Computed values

Hf2SrBaO6 (Amm2) / r²SCAN / mean atomic volume 14.3 Å³/atom
YInAs4Al2N8 (Cm) / PBE / mean atomic volume 14.1 Å³/atom